First-principles data

Cu(001) on YF3(010) (β-YF3 structure) | r2SCAN+rVV10 (remark: this method failed a lab check: a work of adhesion's change between two substrates) | W_sep 0.440 J m-2 | work of adhesion (capped at twice the metal surface energy) 0.441 J m-2 | equilibrium wetting angle θ_eq 141 °
Fm-3m Al(111) on Fm-3m Mg2Sn(111) | r2SCAN+rVV10 with HSE06 band edges (remark: this method failed a lab check: a barrier's change between two metals on one substrate) | n-SBH 0.0657 eV | p-SBH -0.0246 eV